DFT results

* L12 PdCu3 [Pm-3m], Pt substituting for Pd, 1 in 8: PET-MAD-S 1.6 (machine-learned potential) substitution energy -0.2 eV